Crystal; Case; Functional; Remark; Lower limit of log10 of the uptake-rate ratio Cu(111)/SiO2 at 250 °C; Lower limit of log10 of the uptake-rate ratio Cu(111)/SiO2 at 350 °C; Upper bound on log10 of the uptake-rate ratio, Cu(111) to SiO2, at 250 °C; Upper bound on log10 of the uptake-rate ratio, Cu(111) to SiO2, at 350 °C
clean Cu(111) compared with amorphous SiO2 with an OH density of 4.1 nm⁻²; "initial uptake of tetraisopropoxohafnium after the inhibitor acetylacetone (enol) (100 Pa; a full layer wherever it stays), at 10 Pa precursor"; transition-state theory on optB88-vdW//r2SCAN+rVV10 (no better than guessing on published processes); "r2SCAN+rVV10 missed its lab check on sticking probabilities; first steps on ideal surfaces, not a film's selectivity; one patch of a glass that a learned potential made; the limits are for a further step that takes 1 s or no time; the slab has a lower form; this approach missed its lab check on selectivity"; -1.0; -2.1; 0.0; -0.1